Calculated properties

According to HSE06, Fe substituting for B (Fe(B)) in zinc-blende BAs (remark: this method missed its lab check on levels) has a zero-phonon energy for electron capture at a centre of charge 0 of 0.94 eV, a d_FC (electron capture, initial charge state 0) of 0.11 eV, an average phonon energy for electron capture in charge state 0 of 70 meV, a Huang–Rhys factor (lower bound) for electron capture in the 0 charge state of 1.5, a classical nonradiative multiphonon (NMP) barrier for electron capture in charge state 0 of 1.61 eV and a luminescence band maximum for radiative capture of an electron by the defect with charge 0 of 0.84 eV.

According to optB86b-vdW, 4-layer MoSe2 with AbA CaC AcA CbC stacking (site letters run upward through the stack, cations lowercase and anions uppercase) (remark: not checked against measurements) has a mean on-site electrostatic potential of layer 2 with respect to that of layer 1 (layers labeled from the bottom) of 58.5 mV, a mean on-site electrostatic potential of layer 3 with respect to that of layer 2 (layers labeled from the bottom) of 0.0 mV and a mean on-site electrostatic potential of layer 4 with respect to that of layer 3 (layers labeled from the bottom) of -58.5 mV.

At the LAK on r²SCAN geometries level, an O atom (bonded to 3 In; 2.88 Å from the defect) at an O vacancy (charge 0; the missing O was bonded to 4 In; nearest metals In at 1.7 Å, In at 2.1 Å, In at 2.5 Å, In at 2.6 Å and Ga at 3.8 Å) in amorphous InGaO_x (In/Ga = 1/1) (remark: such values missed their lab check; a learned potential made the glass; includes a lasting rearrangement of the glass) shows an oxygen-17 quadrupolar coupling C_Q of 3.78 MHz.

At the r²SCAN+rVV10 level, a free-standing (001) film of 5 cation layers cut from polar orthorhombic (Pca21) HfO2 (polar axis c, bare, faces named by its polarization as cut) (remark: not checked against measurements; the film left that phase as it relaxed, and what it became depends on the search) shows a CN_eff (cation layer 1 from the polarization's positive face) of 4.8, a CN_eff (cation layer 2 from the polarization's positive face) of 6.1, a CN_eff (cation layer 3 from the polarization's positive face) of 6.2, a CN_eff (cation layer 4 from the polarization's positive face) of 5.8 and a CN_eff (cation layer 5 from the polarization's positive face) of 4.8.

According to PBEsol ΔSCF on r²SCAN+rVV10 geometries, a Mo atom (in C5MoO5; bonded to 5 C, and to 4 W of the surface) of reacted Mo(CO)6 (split into C5MoO5 (on W) and CO (on W)) on pristine tungsten (110) substrate (adsorption density 0.88 nm⁻²) (remark: not checked against measurements; other products may be lower; less sure for a transition metal in a compound) has a Mo 3d5/2 binding energy plus the adsorbate-free surface's work function minus the 3d5/2 binding energy of Mo bonded to 6 C in gaseous molybdenum hexacarbonyl of -2.19 eV.

At the ωB97M-V//ωB97X-D3(BJ) level, the gas-phase dissociative ionization e⁻ + SiH2(NHMe2) → SiH(NHMe2) + H⁺ + 2 e⁻ (remark: not checked against measurements) shows a 0 K thermochemical limit for the reaction of 16.84 eV.

According to r²SCAN-D4//ωB97M-V, the gas-phase reaction CrO2Et2 → CrO2HEt + C2H4 (remark: not checked against measurements) has a one-step enthalpic barrier at 298 K of 146.1 kJ mol⁻¹.

At the scalar-relativistic r²SCAN level, a neutral Cu atom interacting with a second neutral Cu atom in vacuum (lowest-energy electronic solution found, vs. two non-interacting atoms) (remark: not checked against measurements) shows an interaction energy at a separation of 2 Å of -2.021 eV.